First-principles data

With r2SCAN, we obtain for Hf<sub>3</sub>Ta<sub>2</sub>N<sub>3</sub> (hafnium tantalum nitride) in I4/mmm, #139 a shear modulus of elasticity of 145.2 GPa and a modulus of elasticity of 365 GPa. Calculations on SrAg<sub>2</sub>Ta<sub>2</sub>O<sub>7</sub> (strontium silver tantalum oxide) in I4/mmm, #139 with r2SCAN+rVV10 yield a shear modulus of elasticity of 61 GPa and a modulus of elasticity of 163 GPa. With r2SCAN, we obtain for CaCuF4 in I4/mcm a shear modulus of elasticity of 39 GPa and a modulus of elasticity of 101 GPa. Calculations on MnAlSi (manganese aluminum silicide) in Fdd2, #43 with r2SCAN yield a shear modulus of elasticity of 110 GPa and a modulus of elasticity of 253 GPa. With r2SCAN, we obtain for LiNpO<sub>4</sub> (lithium neptunium oxide) in C2/m, #12 (spin polarisation off) a shear modulus of elasticity of 38 GPa and a modulus of elasticity of 95 GPa. Calculations on CaLu<sub>2</sub>Ag<sub>2</sub>S<sub>5</sub> (calcium lutetium silver sulfide) in C2/m, #12 with r2SCAN yield a shear modulus of elasticity of 32 GPa and a modulus of elasticity of 83 GPa. With r2SCAN, we obtain for ZrPb2 in P6222 a shear modulus of elasticity of 42 GPa and a modulus of elasticity of 107 GPa. With r2SCAN, we obtain for cesium hexafluoroosmate(V) (CsOsF<sub>6</sub>) in F-43m, #216 a shear modulus of elasticity of 1 GPa and a modulus of elasticity of 3 GPa. Calculations on thallium(I) orthoborate (Tl<sub>3</sub>BO<sub>3</sub>) in P6<sub>3</sub>/m, #176 with r2SCAN+rVV10 yield a shear modulus of elasticity of 14 GPa and a modulus of elasticity of 36 GPa. With r2SCAN+rVV10, we obtain for TlTaNiS<sub>3</sub> (thallium tantalum nickel sulfide) in Cmcm, #63 a shear modulus of elasticity of 33.4 GPa and a modulus of elasticity of 84.8 GPa. Calculations on W<sub>2</sub>O<sub>3</sub>Cl<sub>4</sub> in C2/m, #12 with r2SCAN+rVV10 yield a shear modulus of elasticity of 22 GPa and a modulus of elasticity of 56 GPa. Calculations on K2SrTa2O7 in I4/mmm with r2SCAN yield a shear modulus of elasticity of 61 GPa and a modulus of elasticity of 155 GPa. With r2SCAN+rVV10, we obtain for RbBiS<sub>2</sub> (rubidium bismuth sulfide) in R-3m, #166 a shear modulus of elasticity of 25 GPa and a modulus of elasticity of 63 GPa. With r2SCAN+rVV10, we obtain for AgInS2 in R-3m a shear modulus of elasticity of 26 GPa and a modulus of elasticity of 70 GPa. Calculations on WMoO6 in P21/c with r2SCAN+U yield a shear modulus of elasticity of 47.3 GPa and a modulus of elasticity of 101 GPa. With PBE, we obtain for intermetallic Ni<sub>2</sub>In<sub>3</sub> in P-3m1, #164 a shear modulus of elasticity of 47 GPa and a modulus of elasticity of 120 GPa.